DFT results

niobium disulfide/single-layer tin monosulfide contact | r2SCAN+rVV10 with HSE06 band edges (remark: this method failed a lab check: a barrier's change between two contacts, against spectra) | n-type SBH: 1.894 eV | p-type SBH: 0.244 eV
cubic TbHg(110)/trigonal Mg3Nb6O11(11-20) stack | r2SCAN+rVV10 with HSE06 band edges (remark: this method failed a lab check: a barrier's change between two metals on one substrate; 4f levels left out) | n-type SBH: 0.61 eV | p-type SBH: 0.57 eV
RuAl on ZnS(110) | r2SCAN with HSE06 band edges (remark: this method failed a lab check: a barrier's change between two contacts on one III–V crystal; this method failed a lab check: a barrier's change between two nitrides or other such compounds on Si or Ge) | n-type SBH: 1.54 eV | p-type SBH: 1.82 eV
AlGaN2(0001)–hafnium dihydride interface | r2SCAN with HSE06 band edges (remark: this method failed its lab check) | n-type SBH: 0.92 eV | p-type SBH: 3.26 eV
silicon(001)–Ti3Sb interface | r2SCAN with HSE06 band edges (remark: this method failed its lab check) | n-type SBH: 0.29 eV | p-type SBH: 0.83 eV
zinc selenide (110)–indium interface | r2SCAN with HSE06 band edges (remark: this method failed a lab check: a barrier's change between two contacts on one III–V crystal; this method failed a lab check: a barrier's change between two nitrides or other such compounds on Si or Ge) | n-type SBH: 0.42 eV | p-type SBH: 1.87 eV [expt.: In on ZnSe: Schottky barrier for electrons = 0.91 eV (300 K, n-type, highest reported value)]
Zr2Ni on Si(001) | r2SCAN with HSE06 band edges (remark: this method failed its lab check) | n-type SBH: 0.31 eV | p-type SBH: 0.81 eV
FeB on β-Ga2O3(100) | r2SCAN with HSE06 band edges (remark: this method failed its lab check) | n-type SBH: 0.32 eV | p-type SBH: 3.87 eV
germanium(110)–trichromium silicide interface | r2SCAN with HSE06 band edges | n-type SBH: 0.46 eV | p-type SBH: 0.19 eV
cubic titanium carbide (100)/monoclinic arsenic telluride (001) stack | r2SCAN+rVV10 with HSE06 band edges (remark: this method failed a lab check: a barrier's change between two metals on one substrate) | n-type SBH: 0.41 eV | p-type SBH: 0.26 eV
Cmc21 WP2(111) on R-3m RbLaS2(0001) | r2SCAN+rVV10 with HSE06 band edges (remark: this method failed a lab check: a barrier's change between two metals on one substrate) | n-type SBH: 3.07 eV | p-type SBH: 0.36 eV
aluminum antimonide (001)–Sc3CoC4 interface | r2SCAN with HSE06 band edges (remark: this method failed its lab check) | n-type SBH: 0.83 eV | p-type SBH: 0.74 eV